First-principles data

With r2SCAN, we obtain for a Ga atom (neighbours O at 1.93, 1.97 and 1.98 Å; nearest metal Ga at 2.84 Å; 1.6 Å from the defect) with the most spin in its sphere at an O vacancy (charge +1; the missing O was bonded to 3 Ga; nearest metals Ga at 1.6 Å, Ga at 2.8 Å, Ga at 2.9 Å, Ga at 3.2 Å and Ga at 3.3 Å) in amorphous form of Ga2O3 (remark: not checked against measurements; a learned potential made the glass; this method's Ga and In couplings were 30 to 70% too small in two measured radicals; the isotropic part lacks core polarization; this form is never the stable one in HSE06) an isotropic component of the ⁶⁹Ga hyperfine coupling tensor of 5207 MHz, a ⁶⁹Ga principal HFCC (smallest in magnitude) of 5143 MHz, an intermediate-magnitude principal value of the ⁶⁹Ga hyperfine tensor of 5145 MHz and a principal value of A(⁶⁹Ga) with the largest magnitude of 5333 MHz.

With r2SCAN, we obtain for a Ga atom (neighbours O at 1.85, 1.86, 1.89 and 2.10 Å; nearest metal Ga at 2.86 Å; 1.85 Å from the defect) with the most spin in its sphere at an O vacancy (charge +1; the missing O was bonded to 1 In, 1 Ga and 2 Zn; nearest metals Ga at 1.8 Å, Zn at 2.0 Å, In at 2.3 Å, Zn at 2.6 Å and Ga at 3.5 Å) in amorphous InGaZnO4 of low density (5.53 g/cm³) (remark: not checked against measurements; a learned potential made the glass; this method's Ga and In couplings were 30 to 70% too small in two measured radicals; the isotropic part lacks core polarization; this form is never the stable one in HSE06) an isotropic component of the ⁶⁹Ga hyperfine coupling tensor of 814 MHz, a ⁶⁹Ga principal HFCC (smallest in magnitude) of 784 MHz, an intermediate-magnitude principal value of the ⁶⁹Ga hyperfine tensor of 786 MHz and a principal value of A(⁶⁹Ga) with the largest magnitude of 872 MHz.